Simulation summary

Compound  Space group  Case  Functional  Remark  Result  experimental value
Ag-Au-Al compound AgAuAl2  P-1, no. 2  (2+2) SL  r²SCAN-L  -  DOS near EF (about ±0.4 eV) 0.222 states/eV per atom  -
ZnPbSeTe  -  atomically thin sheet, bilayer, 180° twist, Se on top of Te  HISS  -  calculated band gap 1.76 eV  -
K2Na2PoTe  P4mm  1 + 1 superlattice  HSE06 hybrid DFT  -  median optical transition energy E_med 5.327 eV  -
Sc-Ga compound ScGa2  P6/mmm, no. 191  -  RPA@r²SCAN  -  formation energy per atom -0.55 eV per atom  -
TaMoV2C2 (tantalum molybdenum vanadium carbide)  Pm, no. 6  -  HSE06 hybrid DFT  -  DOS near EF (about ±0.4 eV) 0.372 states/eV per atom  -
UOTe  P4/nmm  -  DFT (PBEsol)  -  largest atomic spin magnetic moment 2.022 μ_B  ordered moment = 2 μB (PbFCl type, for U)
NbMoWAl  P4/mmm  2 + 2 superlattice  mBEEF  doubtful: it includes the strain energy of another functional's geometry  formation energy per atom -0.01 eV per atom  -
Ta-Ni compound Ta2Ni3  P4/nmm, no. 129  -  DFT (PBEsol)  -  DOS near EF (about ±0.4 eV) 0.526 states/eV per atom  -